DFT results

Formula	Case	Method	Remark	Result
AlN	B_Al-Vac_N complex, defect charge of +1	r²SCAN	the vacancy's electrons may be shared out unevenly	3-atom average of the N net atomic charge (Bader) at 3.3 Å from the defect center -2.40 e; 2-atom average of the Al net atomic charge (Bader) at 3.5 Å from the defect center 2.40 e; 2-atom average of the Al net atomic charge (Bader) at 3.7 Å from the defect center 2.40 e
NH2/NH-terminated β-Si3N4(0001) with 6.0 NH2 nm⁻² and 6.0 NH nm⁻²	surface N atom (bonded to 2 H and Si, and to Hf of the adsorbate; donating an H bond to N; 0.1 Å above the adsorbate-free surface's top heavy atom; one of 3 alike) beside the adsorbed product of the step N-H* + Hf(OMe)4 → N-Hf(OMe)3* + MeOH, surface coverage 0.67 nm⁻²	r2SCAN on r2SCAN+rVV10 geometries	the product may have lower forms	atoms-in-molecules (AIM) charge on N in the ground state -1.65 e; Bader charge on N in the core-hole state, including the charge of the hole -1.44 e; max–min spread in initial-state N 1s chemical shifts among like atoms 0.24 eV
α-cristobalite SiO2(101) with a surface NH2 density of 4.9 nm⁻²	surface N atom (bonded to 2 H and Si; level with the surface's top heavy atom; one of 4 alike)	r2SCAN on r2SCAN+rVV10 geometries	one of several forms of this termination; the surface is metastable, as it has a lower form	atoms-in-molecules (AIM) charge on N in the ground state -1.66 e; Bader charge on N in the core-hole state, including the charge of the hole -1.40 e
GaN	Si_Ga-F_i complex, defect charge of 0	r²SCAN	-	net atomic charge from Bader analysis for one N atom 1.8 Å from the center of the defect -1.78 e; 2-atom average of the N net atomic charge (Bader) at 1.9 Å from the defect center -1.82 e; 2-atom average of the Ga net atomic charge (Bader) at 2.5 Å from the defect center 1.68 e; 2-atom average of the Ga net atomic charge (Bader) at 2.7 Å from the defect center 1.61 e; net atomic charge from Bader analysis for one N atom 2.7 Å from the center of the defect -1.81 e; 3-atom average of the N net atomic charge (Bader) at 3.0 Å from the defect center -1.59 e